Calculated properties

With r²SCAN+rVV10, we obtain for substitutional P on a Si site at the C54 TiSi2(001)/bilayer graphene coincidence interface (substituting for Si 1.9 Å from the interface plane, one solute atom per 0.59 nm², matched at 1:4 surface cells, rotated by 0.1°, graphene strained by -2.8% and -3.4%, with a the shortest axis and c the longest) (remark: not checked against measurements; an idealized interface, with no sites tried inside the graphene) a segregation energy E_seg (zero: solute substituting in bulk TiSi2, negative: bound) of -0.24 eV. With r2SCAN, we obtain for manganese substituted on a Ti site at the CSL interface between C54-type TiSi2(001) and Si-terminated 3C-SiC(111) (on Ti site 1.2 Å from the interface plane, solute coverage 1 atom/0.59 nm², coincidence of 3:7 surface cells, twist angle 10.7°, in-plane strain in SiC of 1.6% and 1%, axes ordered a < b < c) (remark: not checked against measurements; an idealized interface, with no sites tried inside the SiC) a segregation energy E_seg (zero: solute substituting in bulk TiSi2, negative: bound) of -0.76 eV. With r2SCAN, we obtain for substitutional Ni on Ti sites at the (131) twin boundary of C54-TiSi2 (on the Ti site 3.2 Å from the boundary plane, 1 solute atom per 0.73 nm², a < b < c setting) (remark: not checked against measurements) a segregation energy E_seg (zero: solute substituting in bulk TiSi2, negative: bound) of 0.18 eV.